First-principles data

Q: What does HSE06 on r²SCAN+rVV10 geometries give for a substrate-free Hf0.5Zr0.5O2 film 6 cation layers thick, cut parallel to the (100) plane of the non-polar Pbcn crystal (indexed on a 4.9 × 5.7 × 5.2 Å cell, Hf and Zr in alternate planes, in-plane lattice relaxed, with areas as cut, bare) (remark: not checked against measurements; the k-mesh can miss a band edge)?
A: The electron affinity from the bulk CBM, averaged over both surfaces is 2.61 eV.

Task: estimate the HSE06 on r²SCAN+rVV10 geometries result for a free-standing (001) film of 8 cation layers cut from polar orthorhombic (Pca21) HfO2 (polar axis c, with 2 H2O taken up on each face per 26 Å² cell, faces named by its polarization as cut) (remark: not checked against measurements; the lowest empty level may be a vacuum state; the film left that phase as it relaxed, and what it became depends on the search; sensitive to the arrangement of H; the k-mesh can miss a band edge).
Answer: EA of the positively polarized surface 0.64 eV, electron affinity E_vac − E_C on the side with negative bound polarization charge 1.10 eV and calculated bandgap energy (counting any surface states) 4.9 eV